Computed values

Crystal & Space group & Theory & E_above_hull [meV/atom] & Crystal binding energy relative to isolated atoms [eV atom⁻¹] & Mass density [g/cm^3] & Spin-orbit-corrected formation energy per atom [eV atom⁻¹] \\
\hline
AuK4ICl2 & P2/m & r²SCAN+rVV10 & 51 & 3.03 & 3.30 & -1.563 \\
SrTaO2N (strontium tantalum oxynitride) & Pmn21 & r2SCAN meta-GGA & 0.0 & 6.73 & 7.96 & -2.678 \\